Within AMSET without the carriers' screening of phonons (r2SCAN's bands fitted to HSE06's, with spin-orbit coupling), ilmenite-type VCuO₃ (R3̄, rhombohedral) is found to have a Fröhlich scattering fraction for electrons in the impurity-free crystal at 900 K of 90 %, a ratio of the maximum n-type power factor along the best axis to the worst-axis power factor at the same carrier concentration (AMSET, 900 K) of 2.8, a maximum n-type power factor along the best axis at 900 K (AMSET) of 9.5 μW/(cm K²), an electrical conductivity at an electron concentration of 10¹⁹ cm⁻³ and 900 K (AMSET) of 1 S/cm and an electron drift mobility μ computed using AMSET at a carrier density of 10¹⁹ cm⁻³ and 900 K of 1 cm²/Vs.

Within AMSET without the carriers' screening of phonons (r2SCAN's bands fitted to HSE06's, with spin-orbit coupling), epsilon-V₄Ag₂O₁₁ (C2/m, monoclinic) is found to have a Fröhlich scattering fraction for electrons in the impurity-free crystal at 900 K of 97 %, a ratio of the maximum n-type power factor along the best axis to the worst-axis power factor at the same carrier concentration (AMSET, 900 K) of 1000, a maximum n-type power factor along the best axis at 900 K (AMSET) of 9.1 μW/(cm K²), an electrical conductivity at an electron concentration of 10¹⁹ cm⁻³ and 900 K (AMSET) of 1 S/cm and an electron drift mobility μ computed using AMSET at a carrier density of 10¹⁹ cm⁻³ and 900 K of 1 cm²/Vs.

Sc₃BiS₆ (P2₁/m, monoclinic) was studied in AMSET without the carriers' screening of phonons (r2SCAN's bands fitted to HSE06's, with spin-orbit coupling), where its Fröhlich scattering fraction for electrons in the impurity-free crystal at 900 K equals 99 %, its ratio of the maximum n-type power factor along the best axis to the worst-axis power factor at the same carrier concentration (AMSET, 900 K) equals 7.0, its maximum n-type power factor along the best axis at 900 K (AMSET) equals 2.2 μW/(cm K²), its electrical conductivity at an electron concentration of 10¹⁹ cm⁻³ and 900 K (AMSET) equals 1 S/cm and its electron drift mobility μ computed using AMSET at a carrier density of 10¹⁹ cm⁻³ and 900 K equals 1 cm²/Vs.

InYO₃ (P6₃cm, hexagonal) was studied in AMSET without the carriers' screening of phonons (r2SCAN's bands fitted to HSE06's, with spin-orbit coupling), where its Fröhlich scattering fraction for electrons in the impurity-free crystal at 900 K equals 99 %, its ratio of the maximum n-type power factor along the best axis to the worst-axis power factor at the same carrier concentration (AMSET, 900 K) equals 1.1, its maximum n-type power factor along the best axis at 900 K (AMSET) equals 2.5 μW/(cm K²), its electrical conductivity at an electron concentration of 10¹⁹ cm⁻³ and 900 K (AMSET) equals 15 S/cm and its electron drift mobility μ computed using AMSET at a carrier density of 10¹⁹ cm⁻³ and 900 K equals 9 cm²/Vs.

Within AMSET without the carriers' screening of phonons (r2SCAN's bands fitted to HSE06's, with spin-orbit coupling), MoSc₂O₆ (P4₂/mnm, tetragonal) is found to have a Fröhlich scattering fraction for electrons in the impurity-free crystal at 900 K of 99 %, a ratio of the maximum n-type power factor along the best axis to the worst-axis power factor at the same carrier concentration (AMSET, 900 K) of 1.6, a maximum n-type power factor along the best axis at 900 K (AMSET) of 2.8 μW/(cm K²), an electrical conductivity at an electron concentration of 10¹⁹ cm⁻³ and 900 K (AMSET) of 1 S/cm and an electron drift mobility μ computed using AMSET at a carrier density of 10¹⁹ cm⁻³ and 900 K of 1 cm²/Vs.

Within AMSET without the carriers' screening of phonons (r2SCAN's bands fitted to HSE06's, with spin-orbit coupling), Mg₂BaS₃ (Immm, orthorhombic) is found to have a Fröhlich scattering fraction for electrons in the impurity-free crystal at 900 K of 99 %, a ratio of the maximum n-type power factor along the best axis to the worst-axis power factor at the same carrier concentration (AMSET, 900 K) of 2.5, a maximum n-type power factor along the best axis at 900 K (AMSET) of 3.9 μW/(cm K²), an electrical conductivity at an electron concentration of 10¹⁹ cm⁻³ and 900 K (AMSET) of 9 S/cm and an electron drift mobility μ computed using AMSET at a carrier density of 10¹⁹ cm⁻³ and 900 K of 6 cm²/Vs.

Within AMSET without the carriers' screening of phonons (r2SCAN's bands fitted to HSE06's, with spin-orbit coupling), AlZnAsSe (R3m, rhombohedral) is found to have a Fröhlich scattering fraction for electrons in the impurity-free crystal at 900 K of 95 %, a ratio of the maximum n-type power factor along the best axis to the worst-axis power factor at the same carrier concentration (AMSET, 900 K) of 1.2, a maximum n-type power factor along the best axis at 900 K (AMSET) of 23.2 μW/(cm K²), an electrical conductivity at an electron concentration of 10¹⁹ cm⁻³ and 900 K (AMSET) of 138 S/cm and an electron drift mobility μ computed using AMSET at a carrier density of 10¹⁹ cm⁻³ and 900 K of 86 cm²/Vs.

Within AMSET without the carriers' screening of phonons (r2SCAN's bands fitted to HSE06's, with spin-orbit coupling), Zn₂CdSe₃ (Cc, monoclinic) is found to have a Fröhlich scattering fraction for electrons in the impurity-free crystal at 900 K of 95 %, a ratio of the maximum n-type power factor along the best axis to the worst-axis power factor at the same carrier concentration (AMSET, 900 K) of 1.0, a maximum n-type power factor along the best axis at 900 K (AMSET) of 4.9 μW/(cm K²), an electrical conductivity at an electron concentration of 10¹⁹ cm⁻³ and 900 K (AMSET) of 122 S/cm and an electron drift mobility μ computed using AMSET at a carrier density of 10¹⁹ cm⁻³ and 900 K of 76 cm²/Vs.

Within AMSET without the carriers' screening of phonons (r2SCAN's bands fitted to HSE06's, with spin-orbit coupling), ilmenite-type TiZnO₃ (R3̄, rhombohedral) is found to have a Fröhlich scattering fraction for electrons in the impurity-free crystal at 900 K of 96 %, a ratio of the maximum n-type power factor along the best axis to the worst-axis power factor at the same carrier concentration (AMSET, 900 K) of 2.2, a maximum n-type power factor along the best axis at 900 K (AMSET) of 5.1 μW/(cm K²), an electrical conductivity at an electron concentration of 10¹⁹ cm⁻³ and 900 K (AMSET) of 1 S/cm and an electron drift mobility μ computed using AMSET at a carrier density of 10¹⁹ cm⁻³ and 900 K of 0.0 cm²/Vs.

Within AMSET without the carriers' screening of phonons (r2SCAN's bands fitted to HSE06's, with spin-orbit coupling), HgGeN₂ (Pna2₁, orthorhombic) is found to have a Fröhlich scattering fraction for electrons in the impurity-free crystal at 900 K of 98 %, a ratio of the maximum n-type power factor along the best axis to the worst-axis power factor at the same carrier concentration (AMSET, 900 K) of 1.3, a maximum n-type power factor along the best axis at 900 K (AMSET) of 5.1 μW/(cm K²), an electrical conductivity at an electron concentration of 10¹⁹ cm⁻³ and 900 K (AMSET) of 105 S/cm and an electron drift mobility μ computed using AMSET at a carrier density of 10¹⁹ cm⁻³ and 900 K of 65 cm²/Vs.

Zn₄MgTe₅ (I4̄, tetragonal) (temperature: 900, bands: hse06, carriers: electrons, doping: 19) was studied in AMSET without the carriers' screening of phonons (r2SCAN's bands fitted to HSE06's, with spin-orbit coupling), where its Fröhlich scattering fraction for electrons in the impurity-free crystal at 900 K equals 91 %, its 1/τ_POP (electrons, pure crystal, 900 K) equals 82.3 per ps and its n-type Seebeck coefficient S (10¹⁹ cm⁻³, 900 K, AMSET) equals -210 μV K⁻¹.

Within AMSET without the carriers' screening of phonons (r2SCAN's bands fitted to HSE06's, with spin-orbit coupling), MgBe2Te3 (Cc) is found to have a Fröhlich scattering fraction for electrons in the impurity-free crystal at 900 K of 92 %, a ratio of the maximum n-type power factor along the best axis to the worst-axis power factor at the same carrier concentration (AMSET, 900 K) of 1.4, a maximum n-type power factor along the best axis at 900 K (AMSET) of 20.4 μW/(cm K²), an electrical conductivity at an electron concentration of 10¹⁹ cm⁻³ and 900 K (AMSET) of 44 S/cm and an electron drift mobility μ computed using AMSET at a carrier density of 10¹⁹ cm⁻³ and 900 K of 27 cm²/Vs.

Within AMSET without the carriers' screening of phonons (r2SCAN's bands fitted to HSE06's, with spin-orbit coupling), CuLa₃GeSe₇ (P6₃, hexagonal) is found to have a Fröhlich scattering fraction for electrons in the impurity-free crystal at 900 K of 96 %, a ratio of the maximum n-type power factor along the best axis to the worst-axis power factor at the same carrier concentration (AMSET, 900 K) of 4.3, a maximum n-type power factor along the best axis at 900 K (AMSET) of 10.6 μW/(cm K²), an electrical conductivity at an electron concentration of 10¹⁹ cm⁻³ and 900 K (AMSET) of 7 S/cm and an electron drift mobility μ computed using AMSET at a carrier density of 10¹⁹ cm⁻³ and 900 K of 4 cm²/Vs.

pyrite-type CdS₂ (temperature: 900, bands: hse06, carriers: electrons, doping: 19) was studied in AMSET (r2SCAN's bands fitted to HSE06's, with spin-orbit coupling), where its Fröhlich scattering fraction for electrons in the impurity-free crystal at 900 K equals 95 %, its 1/τ_POP (electrons, pure crystal, 900 K) equals 402.6 per ps, its electrical conductivity at an electron concentration of 10¹⁹ cm⁻³ and 900 K (AMSET) equals 12 S/cm and its n-type Seebeck coefficient S (10¹⁹ cm⁻³, 900 K, AMSET) equals -543 μV K⁻¹.

Ba₅OS₄ (I4, tetragonal) was studied in AMSET without the carriers' screening of phonons (r2SCAN's bands fitted to HSE06's, with spin-orbit coupling), where its Fröhlich scattering fraction for electrons in the impurity-free crystal at 900 K equals 98 %, its ratio of the maximum n-type power factor along the best axis to the worst-axis power factor at the same carrier concentration (AMSET, 900 K) equals 2.3, its maximum n-type power factor along the best axis at 900 K (AMSET) equals 8.1 μW/(cm K²), its electrical conductivity at an electron concentration of 10¹⁹ cm⁻³ and 900 K (AMSET) equals 5 S/cm and its electron drift mobility μ computed using AMSET at a carrier density of 10¹⁹ cm⁻³ and 900 K equals 3 cm²/Vs.

Cd₄NaP₃ (R3̄m, rhombohedral) was studied in AMSET without the carriers' screening of phonons (r2SCAN's bands fitted to HSE06's, with spin-orbit coupling), where its Fröhlich scattering fraction for electrons in the impurity-free crystal at 900 K equals 97 %, its ratio of the maximum n-type power factor along the best axis to the worst-axis power factor at the same carrier concentration (AMSET, 900 K) equals 11.5, its maximum n-type power factor along the best axis at 900 K (AMSET) equals 10.3 μW/(cm K²), its electrical conductivity at an electron concentration of 10¹⁹ cm⁻³ and 900 K (AMSET) equals 108 S/cm and its electron drift mobility μ computed using AMSET at a carrier density of 10¹⁹ cm⁻³ and 900 K equals 67 cm²/Vs.